First-principles data

4H-SiC, Re-on-C substitution, 4H, Re_C(k), q = +3, Re atom relaxed off-site by r²SCAN + T-matrix (remark: not checked against measurements; the defect's scattering is probably a little low; a charged defect's resonance can depend on the cell's size) => lowest resonant phonon-scattering frequency, sharp or broad, from the scattering phase shifts 3.1 THz